Computed values

DFT-PBEsol predicts that monoclinic ScWN3 (No. 11) has a V/N of 13.7 Å³/atom.